First-principles data

Formula & Theory & Electron-phonon coupling constant λ & Electrons' mean free path at 300 K [nm] \\
\hline
C15 ZrMo$_2$ & DFT (r2SCAN) & 0.293 & 9.793 \\